Fr3BiF7 in Cm by HSE06 -> calculated VBM–CBM gap 1.33 eV
BaTeS3 in Pnma by r2SCAN + SOC -> σa/τ (undoped, 900 K) 1.1e-05 ×10¹⁸ per Ω m s, ratio of b-axis electrical conductivity to relaxation time at 900 K without doping 3.7e-05 ×10¹⁸ per Ω m s, ratio of c-axis electrical conductivity to relaxation time at 900 K without doping 2.2e-05 ×10¹⁸ per Ω m s
CrGeOS in P1 by HSE06 -> calculated direct band gap 1.74 eV
Rb2AuSbBr6 in P1 by r2SCAN+rVV10 -> main component Vzz of the EFG tensor at Au -35.5 ×10²¹ V/m², electric field gradient asymmetry η at the gold nucleus 0.25, modulus of the gold nuclear quadrupole coupling e²Qq/h 469 MHz, highest Au NQR frequency 237 MHz
Cu2BeSiSe4 in I-42m by r2SCAN (remark: signs depend on the cell's orientation) -> d14 (SHG) -1.18 pm/V
MoSeS in P-3m1 by HSE06 + SOC -> ratio of c-axis electrical conductivity to relaxation time at 600 K without doping 2.1e-05 ×10¹⁸ per Ω m s
RbBiF6 in R-3, hole carriers by HSE06 + SOC (remark: The holes are so heavy that they may hop rather than move in bands, which the calculation assumes) -> Seebeck coefficient α for a doping density of 1e+18/cm³ at 600 K 919 μV/K, Seebeck coefficient α for a doping density of 1e+19/cm³ at 600 K 721 μV/K, Seebeck coefficient α for a doping density of 1e+20/cm³ at 600 K 522 μV/K, Seebeck coefficient α for a doping density of 1e+21/cm³ at 600 K 324 μV/K
Fe2Co in C2/m by r2SCAN + SOC -> anisotropy constant K 0.070 MJ/m³, anisotropy energy E_ani 0.0050 meV per magnetic atom, anisotropy field 0.071 T, κ (magnetic hardness) 0.12, BH_max limit 136 kJ/m³
CaY2ZrO6 in R3, calcium antisite on the yttrium site (Ca_Y), Wyckoff site 3a, (x, y, z) = (0, 0, 0.72), atomic chemical potentials minimizing the defect formation energy by r2SCAN with HSE06 band edges -> energy of defect formation with the Fermi level at the gap centre -0.60 eV
IrMoTe4 in P1 by r2SCAN+rVV10 -> occupation n_5d per Ir atom 8.0, centroid of the occupied Ir 5d PDOS (E_VBM = 0) -3.68 eV, occupation n_4d per Mo atom 5.4, centroid of the occupied Mo 4d PDOS (E_VBM = 0) -2.74 eV, occupation n_5s per Te atom 1.8, centroid of the occupied Te 5s PDOS (E_VBM = 0) -11.88 eV
Rb2NaMnF6 in I4/mmm by r2SCAN + SOC -> μ_orb of Mn (spins ∥ a) -0.004 μ_B
LaTe3 in Cmcm, CB electrons by r2SCAN + SOC (remark: The undoped crystal's own electrons and holes change the coefficient by 10 μV/K or more up to 10²¹ per cm³ at 300 K, up to 10²¹ at 600 K and up to 10²¹ at 900 K, and the second set's often at heavier doping and lower temperature too. Those values hang on the overlap, and on giving electrons and holes the same relaxation time. r2SCAN can close a real gap. HSE06 gives these bands no gap) -> peak τ-scaled power factor σS²/τ at 600 K 0.90 ×10¹⁰ W/(m K² s), peak τ-scaled power factor σS²/τ at 900 K 2.0 ×10¹⁰ W/(m K² s)